Calculated properties

Q: What does DFT-r2SCAN give for TiVCr2N4 (Pmmm)?
A: The magnetic moment is 0.88 μB/atom.

Task: estimate the LAK result for CrPd3 (I4/mmm) (at 10 GPa).
Answer: density of states within about 0.2 eV of the Fermi level 1.106 states/eV per atom, spin polarisation near the Fermi level 65.31 % and largest spin moment on one atom 3.423 μB

Q: What does SevenNet-l3i5 (machine-learned potential) give for V3Mo3Sn2 (R-3)?
A: The formation energy is -0.07 eV/atom.

Task: estimate the HSE12s result for CaZrN2 (calcium zirconium nitride) (No. 141).
Answer: volume 13.0 Å³/atom